silicon ditelluride (C2/c) was studied in strained cells' stresses (r2SCAN+rVV10), where its longitudinal modulus used as AMSET input equals 39 GPa.
Within strained cells' stresses (r2SCAN+rVV10), Tl2GeS3 (P-1) (temperature: 600, carriers: holes, doping: 19) is found to have a longitudinal modulus used as AMSET input of 34 GPa.
Within strained cells' stresses (r2SCAN+rVV10), PbHfS3 (Pnma) (temperature: 300, carriers: holes, doping: 19) is found to have a longitudinal modulus used as AMSET input of 72 GPa.
Mg4CdTe5 (P3m1) was studied in strained cells' stresses (r2SCAN+rVV10), where its longitudinal modulus used as AMSET input equals 56 GPa.